Formula  Functional  Breaking Al-F bond distance at the TS [Å]  Modulus of the imaginary harmonic frequency of the transition structure on a rigid slab [cm-1]  Total net Bader charge of the adsorbed species in the TS geometry [e]  Zero-point energy correction to the forward activation energy [eV]
formation of Al(N(CH₃)₂)F* and F* from Al(N(CH₃)₂)F₂* on the NiAl(100) surface terminated by aluminum  rev-vdW-DF2  3.02  58  -1.62  -0.02